{"compound": "Na2FeRuO6", "space_group": "P21/c", "method": "r²SCAN+U", "J_s [T]": 0.44, "degree of spin polarisation at the Fermi energy [%]": -100}
{"compound": "Ti-Ni-Al compound Ti2Ni4Al3", "space_group": "P-3m1, No. 164", "method": "r²SCAN", "CIE 1976 lightness": 75, "a* coordinate in CIELAB color space": 2, "b* coordinate in CIELAB colour space": -1, "chroma (C*_ab)": 2}
{"compound": "EuSbO2Br", "space_group": "Cmcm, No. 63", "method": "r²SCAN", "electron effective mass along c [m₀]": 0.45, "electron effective mass m_e* along the a direction [m₀]": 0.57, "effective mass of electrons along the crystallographic b axis [m₀]": 1.7}
{"compound": "potassium calcium zinc fluoride (K4CaZn3F12)", "space_group": "Im-3m, No. 229", "method": "r²SCAN", "ΔE_hull [meV/atom]": 17, "crystal binding energy relative to isolated atoms [eV per atom]": 4.07, "calculated density [g cm⁻³]": 3.64}
{"compound": "potassium lithium manganese bromide (K3LiMn2Br9)", "space_group": "P-3m1, No. 164", "method": "r²SCAN+U+rVV10", "formation energy from the elements [eV per atom]": -1.5}
{"compound": "RaPo", "space_group": "Fm-3m, No. 225", "method": "r²SCAN+rVV10", "6p-projected electron count per Po site in the occupied bands": 5.4, "Po 6p-band center vs. VBM (occupied states) [eV]": -0.87}
{"compound": "ordered AgSn0.5Si0.5Te2", "space_group": "Fmm2, No. 42", "method": "r²SCAN+rVV10", "ΔE_hull [meV/atom]": 71, "crystal binding energy relative to isolated atoms [eV per atom]": 3.16, "calculated density [g cm⁻³]": 5.82, "spin-orbit-corrected formation energy per atom [eV per atom]": -0.070}
{"compound": "CaMnGe2", "space_group": "P21/m", "method": "r²SCAN", "3d-projected electron count per Mn site in the occupied bands": 5.7, "Mn 3d-band center vs. E_F (occupied states) [eV]": -2.97, "4s-projected electron count per Ge site in the occupied bands": 1.5, "Ge 4s-band center vs. E_F (occupied states) [eV]": -9.02, "4p-projected electron count per Ge site in the occupied bands": 3.4, "Ge 4p-band center vs. E_F (occupied states) [eV]": -3.14}
{"compound": "Cu5Ge2Se7", "space_group": "C2, No. 5", "method": "r²SCAN", "elastic modulus c11 [GPa]": 109, "elastic modulus c12 [GPa]": 57.6, "elastic modulus c13 [GPa]": 45.2, "elastic modulus c22 [GPa]": 94.0, "elastic modulus c23 [GPa]": 60.4, "elastic modulus c33 [GPa]": 103}
{"compound": "thulium yttrium chromium oxide (TmYCr2O8)", "space_group": "F222, No. 22", "method": "r²SCAN+U", "hole mass along the a-axis [m₀]": 2.7, "hole mass along the b-axis [m₀]": 8.6, "c-axis hole effective mass [m₀]": 9.7}
{"compound": "strontium gold arsenide (Sr2AuAs)", "space_group": "Amm2, No. 38", "method": "r²SCAN+rVV10", "CIE 1976 lightness": 69, "a* coordinate in CIELAB color space": -6, "b* coordinate in CIELAB colour space": -1, "chroma (C*_ab)": 6}
{"compound": "CaLa2Mg", "space_group": "Immm", "method": "r²SCAN", "bare conduction-electron plasma energy E_p [eV]": 2.92, "minimum Drude plasma frequency over polarization directions [eV]": 2.54, "lowest-energy plasmon [eV]": 10.09, "localized surface plasmon resonance quality factor −ε_1/ε_2 at 633 nm": 0.64, "total solar absorptance of an opaque surface [%]": 33, "VLT (10 nm film) [%]": 28}
{"compound": "rubidium chromium osmium oxide (RbCrOsO6)", "space_group": "P312, No. 149", "method": "r²SCAN", "VB1–VB2 splitting in the spin channel of the VBM [eV]": 0.00}
{"compound": "Li4CrSbPo2O12", "space_group": "P1", "method": "r²SCAN shifted to the HSE06 gap", "n(589 nm) at 31° from the b axis": 3.02, "refractive index at 35° from [001] at a wavelength of 589 nm": 3.41, "index of refraction at 38° to the a-axis for a wavelength of 589 nm": 3.63}
{"compound": "hafnium titanium indium nitride (Hf2Ti4In2N)", "space_group": "I4/mmm, No. 139", "method": "r²SCAN", "Fermi-level density of states g(E_F) in the presence of SOC [per eV per atom]": 0.74}
{"compound": "Sr-Mg-Sn compound Sr2Mg12Sn7", "space_group": "P-3, No. 147", "method": "r²SCAN", "Fermi-level density of states g(E_F) in the presence of SOC [per eV per atom]": 0.13}